Computed values

Formula & Space group & Method & Result & experiment \\
\hline
AgCd2GaS4 & Pmn21 & r2SCAN shifted to the HSE06 gap & a-axis refractive index at 589 nm 2.51; refractive index along the b axis at 589 nm 2.51; c-axis refractive index at 589 nm 2.52 & - \\
zirconium(IV) oxide (ZrO2) & #62 & r2SCAN shifted to the HSE06 gap & a-axis refractive index at 589 nm 2.05; refractive index along the b axis at 589 nm 2.14; c-axis refractive index at 589 nm 1.98 & ZrO2 (phase not stated): refractive index = 2.1 (at 633 nm), refractive index = 2.19 \\
La2O5Te & #14 & r2SCAN shifted to the HSE06 gap & refractive index at 589 nm at 35° to the c axis 2.08; refractive index along the b axis at 589 nm 2.12; n (λ = 589 nm, E at 45° to a) 2.20 & - \\
C2H5ClZn & #61 & r2SCAN+rVV10 shifted to the HSE06 gap & a-axis refractive index at 589 nm 1.76; refractive index along the b axis at 589 nm 1.87; c-axis refractive index at 589 nm 1.74 & - \\
N8Na4RuU3 & #166 & r2SCAN shifted to the HSE06 gap & index of refraction at 589 nm for light polarized perpendicular to the c-axis 3.87; c-axis refractive index at 589 nm 2.47 & - \\
Cs2Li2HfPo4 & C222 & r2SCAN+rVV10 shifted to the HSE06 gap & a-axis refractive index at 589 nm 2.61; refractive index along the b axis at 589 nm 2.62; c-axis refractive index at 589 nm 2.56 & - \\
Na4TbY3S8 & R-3m & r2SCAN shifted to the HSE06 gap & index of refraction at 589 nm for light polarized perpendicular to the c-axis 2.35; c-axis refractive index at 589 nm 2.22 & - \\
CrLa2S6V & #14 & r2SCAN shifted to the HSE06 gap & a-axis refractive index at 589 nm 3.13; refractive index n for 589 nm light polarised normal to (001) 3.46; refractive index along the b axis at 589 nm 3.46 & - \\
sodium monouranate (Na2UO4) & #65 & r2SCAN shifted to the HSE06 gap & a-axis refractive index at 589 nm 1.66; refractive index along the b axis at 589 nm 1.84; c-axis refractive index at 589 nm 1.94 & - \\
Ca4N2Se & #63 & r2SCAN shifted to the HSE06 gap & a-axis refractive index at 589 nm 2.69; refractive index along the b axis at 589 nm 2.70; c-axis refractive index at 589 nm 2.71 & - \\
CsRh(HF2)F4 & P-1 & r2SCAN shifted to the HSE06 gap & index of refraction at 33° to the b-axis for a wavelength of 589 nm 1.52; n (λ = 589 nm, E at 43° to a) 1.67; refractive index at 589 nm at 51° to the c axis 1.70 & - \\
BaGaNdO4 & #19 & r2SCAN shifted to the HSE06 gap & a-axis refractive index at 589 nm 1.98; refractive index along the b axis at 589 nm 2.00; c-axis refractive index at 589 nm 1.99 & - \\
C6H7NO5 & P-1 & r2SCAN+rVV10 shifted to the HSE06 gap & refractive index at 589 nm at 27° to the c axis 1.47; refractive index along the b axis at 589 nm 1.74; refractive index nearly perpendicular to (100) at a wavelength of 589 nm 1.98 & - \\
Br2CeI4Na3 & #5 & r2SCAN+U shifted to the HSE06 gap & refractive index at 589 nm at 47° to the c axis 1.75; refractive index along the b axis at 589 nm 1.76; n (λ = 589 nm, E at 26° to a) 1.78 & - \\
LiTlIrF6 & C2/c & r2SCAN shifted to the HSE06 gap & n (λ = 589 nm, E at 30° to a) 1.75; index of refraction at 41° to the b-axis for a wavelength of 589 nm 1.86; refractive index at 589 nm at 43° to the c axis 2.08 & - \\
Y2CS & R3m & r2SCAN shifted to the HSE06 gap & index of refraction at 589 nm for light polarized perpendicular to the c-axis 3.06; c-axis refractive index at 589 nm 3.55 & - \\